- low-density amorphous InGaZnO4 (5.53 g/cm³), O vacancy holding one H (charge 0; as H on metal; the missing O was bonded to 2 In, 1 Ga and 1 Zn; nearest metals Zn at 1.6 Å, In at 2.1 Å, In at 2.7 Å, Ga at 3.2 Å and Zn at 3.5 Å): r2SCAN meta-GGA (remark: not checked against measurements; a learned potential made the glass; this form is never the stable one in HSE06) rms width of the whole ESR spectrum from In, Ga and H hyperfine coupling 508.6 mT, root-mean-square width of the entire electron spin resonance spectrum arising from indium, gallium and hydrogen hyperfine interactions (neglecting the nucleus that broadens it most) 31.5 mT, spin delocalization (participation ratio, fraction of the ~170-atom cell) 0.037
- bare NiAl(110), surface Ni atom (bonded to 6 Al and 4 Ni, and to Si of the adsorbate; 0.1 Å below the adsorbate-free surface's top heavy atom; one of 2 alike) beside intact adsorbed SiCl2, coverage 1.08 per nm²: r2SCAN+rVV10 minimum Ni–Al bond length 2.44 Å, d_max(Ni–Al) 2.53 Å, shortest Ni–Ni bond length 2.69 Å, largest bonded Ni–Ni distance 2.95 Å, interatomic distance of the Ni-Si bond (substrate to adsorbate) 2.24 Å
- thermal Mo ALD on Mo(110) using sequential pulses of CpMo(CO)2(NO), O2 and NH3, doses: 10 Pa for 2 s then 100 Pa for 10 s then 100 Pa for 10 s, with 5 s purges: a mean-field microkinetic model on optB88-vdW//rev-vdW-DF2 (worse than guessing on published processes) (remark: this model missed its lab check; the model has no sink for the precursor's carbon, so any that stays limits growth; saturation is unsure, as dense layers rebuild the surface; no growth of Mo, with solid MoO2 favoured; that may be false, as this functional puts deposition too far uphill; the cycles swing, perhaps falsely, and their mean is taken) net Mo deposition per ALD cycle at 400 °C 0.14 atoms/nm²
- the gas-phase reaction Zn(C2H5)(hfac) → Zn(C2H5) + hfac, hfac: hexafluoroacetylacetonate: RPBE//PBE0-D3(BJ) (remark: not checked against measurements) 298 K enthalpy of reaction 360.4 kJ/mol
- gas-phase dissociation Ru(allyl)Cl(CO)3⁺ → RuCl(CO)3 + allyl⁺: ωB97M-V//ωB97X-D3(BJ) (remark: not checked against measurements) reaction energy for dissociation at 0 K 2.15 eV
- gaseous MgClBr, name: bromochloromagnesium: PBE0-D3(BJ)//ωB97X-D3(BJ) (remark: not checked against measurements) adiabatic ionisation energy 10.52 eV, vertical first electron affinity 0.60 eV, adiabatic EA 1.21 eV, first VDE of the corresponding monoanion 1.96 eV
- α-Al2O3, native O interstitial, charge -1, spin 1/2, about C2 symmetry, nucleus: Al with 6 O at 1.82 to 2.02 Å, 3.95 Å from the atom with the most spin, mean of 2 alike: HSE06 hybrid DFT (remark: this charge is never the stable one; the isotropic part lacks core polarization) principal ²⁷Al hyperfine coupling of smallest magnitude 7.53 MHz, principal ²⁷Al hyperfine coupling of second-largest magnitude 7.54 MHz, principal ²⁷Al hyperfine coupling of largest magnitude 10.6 MHz
- wurtzite-type AlN with gallium substituted on 16.7% and gadolinium on 16.7% of the cation sites, stress-free, one quasi-random Al32Ga8Gd8N48 cell: r2SCAN meta-GGA (remark: the same calculation in r2SCAN+rVV10 missed its lab check) ordinary component of the high-frequency dielectric tensor, E ⊥ c 5.04, ion-clamped dielectric constant parallel to c 5.13
- additional Rh atom dissolved in a-SiC:H (42% H), mean over cells' lowest sites: DD-PBE0 on r2SCAN geometries (remark: not checked against measurements; the glass is a bond-switching model; a charge between them is left out, as it didn't stay on the guest) E(+3/+1) - E_VBM 0.09 eV
- layered hexagonal Al0.67Sc0.33N doped with 8.33 cat% B, held flat, clamped to the wurtzite phase's (0001) plane at -3% biaxial strain, one quasi-random Al28Sc16B4N48 cell: r2SCAN meta-GGA (remark: not checked against measurements) unit-cell edge length a 3.150 Å, c 4.942 Å
- surface reaction WO2Cl2(ads) + BH2(ads) → WO2Cl(ads) + BH2Cl(ads) on W(110): harmonic transition-state theory on r2SCAN+rVV10//rev-vdW-DF2 (remark: the same calculation in rev-vdW-DF2 missed its lab check on barriers; a pose with a barely broken bond is lower; an earlier saddle may be higher) log10 of the forward rate constant in site⁻¹ s⁻¹ at 200 °C and unit coverages 4.2, log10 of the forward rate constant in site⁻¹ s⁻¹ at 300 °C and unit coverages 5.6, log10 of the forward rate constant in site⁻¹ s⁻¹ at 400 °C and unit coverages 6.6
- diamond cubic Si (Fd-3m), Li–vacancy defect pair (Li_i–V_Si), net spin 3 μB at charge 0 and 2 μB at charge -1: HSE06 hybrid DFT (remark: the spin is unsure; the carrier changes its orbital on the way; such barriers missed their lab check, and real ones can be far lower) Marcus activation energy for electron capture by the defect in charge state 0 0.11 eV, hole capture barrier from Marcus theory (initial charge state -1) 0.38 eV
- 4H-SiC (P63mc) doped with boron to 1.3×10²¹ cm⁻³ (2.78% of the carbon sites), periodic array of neutral dopants, site beside 4 Si (quasi-cubic), at the undoped r2SCAN lattice, site symmetry 3m, no spin-orbit coupling: LAK on r2SCAN geometries (remark: not checked against measurements; another form is close in energy, and other methods may prefer it; its carriers are neither clearly free nor bound) host-core-aligned shift of the conduction band minimum (CBM) with doping 0.081 eV, Bloch spectral weight of the CB edge 99 %, projection of the CBM state onto B 0.8 %, exchange splitting of the conduction band minimum (minority minus majority spin) 0.005 eV
- two-atom system of uncharged Li and Zr in free space, lowest electronic state found, relative to the separate atoms: scalar-relativistic PBE0 (remark: not checked against measurements) two-body interaction energy at 0.8 Å separation 70.21 eV, two-body interaction energy at 0.9 Å separation 45.91 eV, two-body interaction energy at 1 Å separation 29.99 eV, two-body interaction energy at 1.1 Å separation 19.53 eV, two-body interaction energy at 1.2 Å separation 12.75 eV, two-body interaction energy at 1.3 Å separation 8.410 eV
- zinc-blende InAs (F-43m), H on As's site, charge +2, H relaxed off the site, like an interstitial beside a vacancy, no free-carrier scattering, 1e20 defects/cm³: PBEsol (partly with r2SCAN force constants) + T-matrix and Boltzmann transport (remark: the same calculation in r2SCAN missed its lab check on dopants that give free carriers; the defect's scattering is probably a little low; the host's gap nearly or wholly closes in this functional) mean phonon relaxation rate due to defect scattering at 0.5 THz 1.3 ns⁻¹, mean phonon relaxation rate due to defect scattering at 1 THz 68 ns⁻¹, mean phonon relaxation rate due to defect scattering at 1.5 THz 81 ns⁻¹, mean phonon relaxation rate due to defect scattering at 2 THz 74 ns⁻¹
- free-standing (101) slab of nonpolar orthorhombic (Pbcn) Hf0.5Zr0.5O2 with 8 cation layers, indexed on a 4.9 × 5.7 × 5.2 Å cell, Hf and Zr in alternate planes, bare: one-shot HSE06 on r2SCAN+rVV10 orbitals and geometries (remark: not checked against measurements) bulk energy difference ΔE, parent phase minus monoclinic (P21/c) phase 82.2 meV per cation
- amorphous 10:1:1 indium-gallium-zinc oxide, O atom (bonded to 2 In and 1 Ga; 3.60 Å from the defect) at interstitial H (charge +1; as a hydroxyl; nearest metals Zn at 2.4 Å, In at 2.6 Å, Ga at 2.6 Å, In at 2.7 Å and In at 2.8 Å): r2SCAN meta-GGA (remark: such values missed their lab check; a learned potential made the glass) C_Q(¹⁷O) 2.56 MHz, electric-field-gradient (EFG) asymmetry η 0.82
- freestanding HfO2 membrane with (011) faces and 8 cation layers, derived from the polar oIII polymorph (Pca2_1), polar axis c, with 1 × (Cl⁻ added on the positive face and H⁺ added on the negative face) per 37 Å² cell: r2SCAN+rVV10 (remark: not checked against measurements) mean Bader charge of the cations in cation layer 1 from the face the polarization points toward 2.59 e, mean Bader charge of the cations in cation layer 2 from the face the polarization points toward 2.64 e, mean Bader charge of the cations in cation layer 3 from the face the polarization points toward 2.66 e, mean Bader charge of the cations in cation layer 4 from the face the polarization points toward 2.66 e, mean Bader charge of the cations in cation layer 5 from the face the polarization points toward 2.66 e, mean Bader charge of the cations in cation layer 6 from the face the polarization points toward 2.66 e
- alpha-GaN, Ca dopant on a Ga site: DD-RSH-CAM (remark: a lower state may be missing; a further charge may be stable; this method missed its lab check) most positive stable charge state 1 e, lowest stable charge state -1 e
- H-covered Si(001)-2×1, strained by −3.0% in its plane, neutral Sb atom on Si's site, 2.22 nm² cell: r2SCAN+rVV10 Hirshfeld charge of the Sb atom (in the top atomic layer, without that site's H) 0.07 e
- hydroxylated α-cristobalite SiO2(101) with 4.9 single silanols per nm², reaction O-GaMe2* + NH3 → O-GaMe(NH2)* + CH4 (co-reactant's ligand exchange; following O-H* + GaMe3 → O-GaMe2* + CH4; the grafted Ga is bonded to one O and one OH of the surface), 1.63 nm² cell: HSE06-D3(BJ)//r2SCAN+rVV10 (remark: not checked against measurements) E_ads before reaction (negative = bound) -1.06 eV, net reaction energy including product desorption, from separated reactants to separated products -0.36 eV, energy change from the separated reactants to the separated products, at the energetically preferred site found -0.76 eV, ΔE_rxn from the separated reactants to the adsorbed products, prior to desorption -0.52 eV, product desorption energy 0.16 eV
- nickel silicide NiSi (Pnma), Ge dopant on a Si site: LAK + defect scattering theory (remark: not checked against measurements) direction-averaged residual resistivity per atomic percent in the dilute limit 0.278 μΩ cm per at.%
- gaseous Ga(NEtMe)2, name: bis(ethylmethylamido)gallium: binary-encounter-Bethe (BEB) theory on Hartree-Fock orbitals with an ωB97M-V threshold (remark: not checked against measurements) total electron-impact ionization cross section at 50 eV 22.1 Å², total electron-impact ionization cross section at 70 eV 23.5 Å², total electron-impact ionization cross section at 100 eV 23.0 Å², total electron-impact ionization cross section at 200 eV 18.5 Å², total electron-impact ionization cross section at 500 eV 11.1 Å², total electron-impact ionization cross section at 1000 eV 6.81 Å²
- amorphous In-Ga-Zn oxide (In:Ga:Zn = 1:3:2), Zn atom (bonded to 4 O; 3.57 Å from the defect) at an O vacancy holding one H (charge +1; as H on metal; the missing O was bonded to 2 Ga and 1 Zn; nearest metals Ga at 1.9 Å, Zn at 1.9 Å, Ga at 2.4 Å, Ga at 3.7 Å and Zn at 3.9 Å): r2SCAN meta-GGA (remark: such values missed their lab check; a learned potential made the glass) QCC C_Q for Zn-67 -14.8 MHz, electric-field-gradient (EFG) asymmetry η 0.73